Simulation summary

PBE predicts that Mo1 N2 V1 (space group P4/mmm) has a density of states within about 0.2 eV of the Fermi level of 0.808 states/eV per atom and a mean Fermi velocity of 3.972 10⁵ m/s.